Calculations on the band of the wag of NH2 bonded to two Mo (mixed with the twist of NH2 bonded to two Mo; the higher in wavenumber of 2 such; one mode per cell) at the reacting site after the step N2H4 → NH2* + NH2* (N2H4 dissociates at its N-N bond) on clean Mo(110) surface (1.1 nm² surface cell) with r2SCAN+rVV10 (remark: not checked against measurements; the product may have lower forms) yield an infrared intensity I_⊥ (per cell, field perpendicular to the surface plane) of 0.2 km/mol. With LDA on r2SCAN+rVV10 geometries, we obtain for an m-Hf0.5Zr0.5O2 (001) slab in vacuum (P21/c, 6 cation layers) (Hf and Zr in alternate planes, 2×1 cell, bare, doped with 1 Be for Hf and 1 O vacancy per 53 Å² cell, dopants in the second cation layer at the face with the lower vacuum level before doping) (remark: the same calculation in r2SCAN+rVV10 missed its lab check) a segregation energy of beryllium relative to the middle of the film, negative if favourable of -0.805 eV per Be. With hybrid DFT (HSE06), we obtain for B-site Mg complexed with H at an interstitial site in boron nitride (space group F-43m) (charge -1, spin 1/2, about C3v symmetry, nucleus: N with 4 B at 1.56 to 1.59 Å, 3.14 Å from the atom with the most spin, mean of 3 alike) (remark: this charge is never the stable one) a principal component of A(¹⁴N) with the smallest absolute value of 6.37 MHz, an intermediate-magnitude principal value of the ¹⁴N hyperfine tensor of 6.39 MHz, a principal ¹⁴N hyperfine coupling constant of largest magnitude of 7.00 MHz and a core spin-polarisation contribution to the ¹⁴N Fermi contact term of 0.09 MHz. With HSE06 on r2SCAN geometries, we obtain for an O atom (bonded to 2 Ga and 2 Zn; 3.58 Å from the defect) at interstitial H (charge +1; as a hydroxyl; nearest metals Ga at 2.4 Å, Ga at 2.4 Å, Zn at 2.6 Å, Zn at 2.7 Å and In at 2.8 Å) in a-InGaZnO (In:Ga:Zn = 1:2:1) (remark: such values missed their lab check; a learned potential made the glass) a ¹⁷O quadrupolar coupling constant C_Q of 4.01 MHz. With DFT-PBEsol, we obtain for Rh at the coincidence interface of Cu(111) with bcc Ta(110) (one solute atom per 0.78 nm², matched at 14:10 surface cells, rotated by 10.2°, Ta strained by 3.1% and -2.7%) (remark: not checked against measurements; an idealized interface, with no sites tried inside the Ta) a segregation energy at the preferred site with respect to the substitutional position in bulk Cu (negative = exothermic) of -0.85 eV. Calculations on Ta-site Au in tantalum nitride (space group P-62m) (most stable of the symmetry-inequivalent sites) with DFT (r2SCAN) (remark: not checked against measurements; may not be converged with the cell's size) yield a solution energy of Au relative to bulk Au and bulk Ta of 5.30 eV. Calculations on the As-As pair (As on Si's site) in NiSi (space group Pnma) (MnP type structure, 96-site supercell, 3.77 Å apart, on lattice sites 3.80 Å apart, sharing 2 host neighbours) with PBEsol on rescaled r2SCAN geometries (remark: not checked against measurements) yield an E_b (positive if bound) of 0.000 eV. Calculations on an Al atom (bonded to 4 O at 1.73 to 1.82 Å; 3.2 Å from the defect's centre; 1.6 Å into the amorphous Al2O3 from the interface at the Ga face (0001) of GaN) at an O vacancy with added H (charge +3; 2.7 Å into the amorphous Al2O3 from the interface at the Ga face (0001) of GaN) in a stack of Al2O3 film on the GaN(0001) substrate with HSE06 ΔSCF (remark: atoms' shifts narrowly missed their lab check; one small model of the interface; the glass has partly ordered; includes a wider rearrangement of the stack; atoms move off their sites; the passivant doesn't stay bonded at the defect; the frozen core made Al's shifts 12% off in test molecules) yield a core-level shift (CLS) of Al 2p from its mean binding energy inside the pristine (defect-free) amorphous Al2O3 of 0.50 eV. Calculations on the band of the bend of CH bonded to two C and two Ru (mixed with the bend of CH bonded to two C and Ru; the highest in wavenumber of 3 such; one mode per cell) at the reacting site after the step RuCp2 → C10H9Ru* + H* (RuCp2 dissociates at a C-H bond of a ring) on bare Ru(0001) (1.0 nm² cell) with r2SCAN+rVV10 (remark: the product may have lower forms) yield a contrib. of named motion to band of 57 %. With binary-encounter-Bethe (BEB) theory on Hartree-Fock orbitals with an ωB97M-V threshold, we obtain for gaseous La(NCO)3 (name: tris(isocyanato)lanthanum) (remark: not checked against measurements) a total electron impact ionisation cross-section at 100 eV of 16.6 Å², a total electron impact ionisation cross-section at 200 eV of 14.1 Å², a total electron impact ionisation cross-section at 500 eV of 8.68 Å² and a total electron impact ionisation cross-section at 1000 eV of 5.37 Å². With DFT (r2SCAN), we obtain for Zn-site Ag complexed with O-site S in zincite (zinc oxide) (charge 0, nearly C3v symmetry, local vibrational mode: the 2nd highest of 3, in a phonon gap) (remark: its lab check passed, but had no case like this) an isotopic shift of the harmonic frequency on replacing the defect's ³²S with ³⁴S of -7.5 cm-1. Calculations on Zr-site Ga in m-zirconia (total magnetization (μB): 3 for q = +2, 2 for q = +1) with hybrid DFT (HSE06) (remark: the same atoms are lower as another defect; such values missed their lab check) yield an effective phonon frequency ħΩ for charge state +2 in the +2/+1 configuration coordinate diagram of 34 meV, a reorganisation energy λ for q = +1, starting at the q = +2 equilibrium geometry of 1.18 eV, a Huang–Rhys S of the final charge state +1 after a vertical transition at the geometry of charge state +2 of 28, an effective phonon frequency ħΩ for charge state +1 in the +2/+1 configuration coordinate diagram of 37 meV and an emission linewidth at 0 K for electron capture by the +2 charge state of 0.54 eV. With rev-vdW-DF2//r2SCAN+rVV10, we obtain for the reaction O-H* + WCl5 → O-WCl4* + HCl (first ligand exchange) on m-HfO2(-111) surface with mixed hydroxylation, 2.3 bridging and 2.3 terminal OH per nm² (1.31 nm² supercell) (remark: r2SCAN+rVV10 missed its lab check on barriers; a higher saddle may lie on the way; other bonds change too) an activation energy with respect to the adsorbed reactant of 1.46 eV. With DFT (r2SCAN), we obtain for an In atom (bonded to 5 O; 3.66 Å from the defect) at interstitial H (charge +1; as a hydroxyl; nearest metals Ga at 2.5 Å, In at 2.7 Å, Ga at 2.9 Å, In at 3.1 Å and Zn at 3.1 Å) in non-crystalline InGaZnO4 formed by cooling at 3 kelvin per picosecond (remark: not checked against measurements; a learned potential made the glass; without the cell's charged background, about 0.2 eV higher per unit of positive charge; with the core hole its sign may differ) an In 1s binding energy shift in the initial-state approximation, relative to the In mean in the pristine film of 0.71 eV and an In 1s binding energy shift without final-state effects, relative to the same atom in the absence of the defect of 0.13 eV. With HSE06-D3(BJ)//r2SCAN+rVV10, we obtain for the reaction O-H* + YCp3 → O-Y(C5H5)2* + CpH (first ligand exchange) on hydroxylated α-Al2O3(0001), with 15.3 bridging OH per nm² (1.37 nm² cell) (remark: not checked against measurements; a ligand has slipped in that state) an adsorption energy prior to reaction (negative values indicate binding) of -1.23 eV. With HISS, we obtain for Si on Hf's site near the interface of monoclinic HfO2(001) on amorphous SiO2 (m-HfO2, 3.9 Å from interface 1, 7×O coordination) (remark: one site in one model; includes a wider rearrangement of the stack; the same calculation in HSE06 missed its lab check) a defect effective U parameter centered on charge state 0 of 3.74 eV. With RPBE, we obtain for nickel monoaluminide (space group Pm-3m) (pulled along [100] under a steady isostatic pressure of 8 GPa, otherwise free to deform, stress and strain zeroed after pressurization) (remark: past the first instability in r2SCAN) a tensile stress (true) at 37.5% extension of 29.6 GPa. Calculations on P on In's site in zinc-blende InP (space group F-43m) (net spin 0 μB at charge +2 and 1 μB at charge +1) with HISS (remark: from an extrapolated curve; such barriers missed their lab check, and real ones can be far lower) yield a ΔE_b for electron capture, q = +2 (classical, from potential energy curves along the configuration coordinate) of 0.10 eV. Calculations on the aqueous cleavage of the Al-O bond of Al(OH)2(H2O)-OAl(OH)2(H2O) (a cluster model of Al2O3) by HO2⁻ (keeping its O-O bond) (3 further explicit waters, etchant at 1 mol/L, a path on which the metal first binds the new group) with ωB97M-V/SMD//B3LYP-D4 (remark: this method missed its lab check; includes the metal's uptake of water; the metal may hold too few waters; forms with a further bridge, which can be much lower, were left out) yield a ΔG of the first intermediate (bond unbroken, new non-aqua ligand on the metal) vs. separated reactants at 25 °C of -27.4 kJ/mol. With DFT (r2SCAN), we obtain for an O atom (bonded to 3 In and 1 Zn; 2.91 Å from the defect) at an O vacancy holding one H (charge +1; as H on metal; the missing O was bonded to 2 In and 1 Zn; nearest metals Zn at 1.9 Å, In at 2.2 Å, In at 2.6 Å, Zn at 2.7 Å and In at 3.3 Å) in amorphous oxide of In and Zn in the atomic ratio 5:1 (remark: not checked against measurements; a learned potential made the glass; includes a lasting rearrangement of the glass; without the cell's charged background, about 0.2 eV higher per unit of positive charge; with the core hole its sign may differ) an O 1s binding energy shift in the initial-state approximation, relative to the O mean in the pristine film of -0.18 eV and an O 1s binding energy shift without final-state effects, relative to the same atom in the absence of the defect of -0.01 eV. Calculations on an H atom (of a hydroxyl; nearest O at 0.993 and 2.90 Å; its O has Zn at 2.03 Å (which has 4 O), Zn at 2.07 Å (5 O), Zn at 2.24 Å (4 O)) at interstitial H (charge -1; as a hydroxyl; nearest metals Zn at 2.2 Å, Zn at 2.3 Å, Zn at 2.3 Å, Zn at 2.4 Å and Zn at 2.5 Å) in amorphous oxide of Ga and Zn in the atomic ratio 1:5 with LAK on r2SCAN geometries (remark: such values missed their lab check, which had only other elements; a learned potential made the glass; it may ionize in a larger cell; metals trap two of the electrons, and in HSE06 such forms are almost never as stable as charge +1) yield a C_Q(²H) of 0.219 MHz and an electric field gradient asymmetry parameter of 0.07. With LC-ωPBE-D3(BJ)/SMD//B3LYP-D4, we obtain for the process S(O)2(OH)(OOH) + GeH3(GeH3) → H2SO4 + GeH3(OGeH3) in the aqueous phase (1 M in pure H2O, no dissociation, no explicit solvent waters) (remark: checked against only a few measurements) a free energy of reaction ΔG_r (T = 25 °C) of -370.3 kJ/mol. With ωB97M-V//ωB97X-D3(BJ), we obtain for the product complex for the gas-phase protonolysis reaction RhF5I + HI → RhF4I2 + HF (doublet spin state) (remark: not checked against measurements; spin-contaminated; a ground state's spin is unsure) an enthalpy relative to the separated reactants at 298 K of -241.2 kJ/mol. Calculations on anion-site Se-doped P21/c monoclinic ZrO2 at 3.12% of anion sites (fully relaxed Zr32O62Se2 supercell) with DFT (LDA) (remark: not checked against measurements) yield a mean optical dielectric constant of 5.70.